Calculated properties

- (110)-oriented HfTiSi4 surface (F222), film 6.3 angstroms in thickness: DFT-r2SCAN (remark: doubtful: it includes the strain energy of another functional's geometry) surface energy 2.20 J/m²
- Bi3SbTe6 (Pm), atomically thin sheet, 2-layer: PBE+D3 (remark: doubtful) ionization potential 4.90 eV